Simulation summary

| Formula | System | Method | Remark | Bader charge of the reacting Hf atom at the transition state [e] | Bader charge of the reacting Cl atom at the transition state [e] |
|---|---|---|---|---|---|
| non-crystalline SiO₂ with 4.1 surface OH groups per square nanometer | reaction O-H* + HfCl4 → O-HfCl3* + HCl at a full inhibitor layer of butanoic acid (bound by nPrCOOH + OH* → C4H7O2* + H2O; 3.4 per nm²), less one molecule per cell,, 1.45 nm² cell | r2SCAN+rVV10 | an unconfirmed saddle; one patch of a glass that a learned potential made; the slab has a lower form | 2.57 | -0.56 |